First-principles data

r2SCAN+rVV10 on rescaled r2SCAN geometries gives interstitial P in W (Im-3m) (under 1 bar each of PH3 and H2, if no compound forms) (remark: not checked against measurements) a log₁₀ solubility of P (P/host atomic ratio) at 100 °C of -76.2, a log₁₀ solubility of P (P/host atomic ratio) at 400 °C of -41.9 and a log₁₀ solubility of P (P/host atomic ratio) at 800 °C of -25.9.

DFT-r2SCAN gives interstitial P in TiSi2 (Fddd) (P takes a site of Si and pushes that atom out, under 1 bar of P2, if no compound forms) (remark: not checked against measurements; a lower, broken-up form of the interstitial isn't counted) a log₁₀ solubility of P (P/host atomic ratio) at 100 °C of -21.4, a log₁₀ solubility of P (P/host atomic ratio) at 400 °C of -13.6 and a log₁₀ solubility of P (P/host atomic ratio) at 800 °C of -10.0.

RPBE on rescaled r2SCAN geometries gives one phosphorus atom captured by a single vacancy in Ru (P63/mmc) (vacancies in thermal equilibrium, PH3 and H2 partial pressures of 1 bar each, neglecting compound formation) (remark: not checked against measurements) a log₁₀ solubility of P (P/host atomic ratio) at 100 °C of -3.8.

PBEsol on rescaled r2SCAN geometries predicts that interstitial P in Al3Sc (Pm-3m) (under 1 bar of P2, if no compound forms) (remark: not checked against measurements) has a log₁₀ solubility of P (P/host atomic ratio) at 100 °C of -15.3, a log₁₀ solubility of P (P/host atomic ratio) at 400 °C of -10.4 and a log₁₀ solubility of P (P/host atomic ratio) at 800 °C of -8.1.